{"compound": "AlN (aluminum nitride)", "system": "zirconium incorporated on the aluminum sublattice, charge 0, spin 1/2, about Cs symmetry, nucleus: Al with 4 N at 1.87 to 1.91 Å, 3.3 Å from the atom with the most spin", "method": "HSE", "remark": "the isotropic part lacks core polarization", "²⁷Al principal hyperfine constant Aii (smallest in magnitude) [MHz]": 16.7, "principal ²⁷Al hyperfine coupling of second-largest magnitude [MHz]": 17.3, "²⁷Al principal hyperfine constant Aii (largest in magnitude) [MHz]": 21.6}
{"compound": "α-alumina", "system": "calcium incorporated on the aluminum sublattice next to copper at an interstitial site, charge +1, spin 1/2, about C1 symmetry, nucleus: Al with 6 O at 1.81 to 2.01 Å and 1 Cu at 2.23 Å, 2.23 Å from the atom with the most spin", "method": "HSE", "remark": "the isotropic part lacks core polarization", "²⁷Al principal hyperfine constant Aii (smallest in magnitude) [MHz]": -4.39, "principal ²⁷Al hyperfine coupling of second-largest magnitude [MHz]": -6.87, "²⁷Al principal hyperfine constant Aii (largest in magnitude) [MHz]": -7.42}
{"compound": "4H-silicon carbide", "system": "aluminum incorporated on the silicon sublattice next to magnesium incorporated on the silicon sublattice, 4H polytype, charge -1, spin 1, on the hexagonal site of Si and the quasi-cubic site of Si, about Cs symmetry, nucleus: Al with 4 C at 1.96 to 1.99 Å, part of the defect, 1.96 Å from the atom with the most spin", "method": "HSE", "remark": "the isotropic part lacks core polarization", "²⁷Al principal hyperfine constant Aii (smallest in magnitude) [MHz]": -10.3, "principal ²⁷Al hyperfine coupling of second-largest magnitude [MHz]": -15.2, "²⁷Al principal hyperfine constant Aii (largest in magnitude) [MHz]": -15.3}
{"compound": "low quartz (silica)", "system": "aluminum incorporated on the silicon sublattice next to zirconium incorporated on the silicon sublattice, charge 0, spin 1/2, about C1 symmetry, nucleus: Al with 4 O at 1.69 to 1.80 Å, part of the defect, 1.8 Å from the atom with the most spin", "method": "HSE", "remark": "HSE06, which gave the structure, may spread the hole too far; the isotropic part lacks core polarization", "²⁷Al principal hyperfine constant Aii (smallest in magnitude) [MHz]": -26.2, "principal ²⁷Al hyperfine coupling of second-largest magnitude [MHz]": -28.4, "²⁷Al principal hyperfine constant Aii (largest in magnitude) [MHz]": -28.7}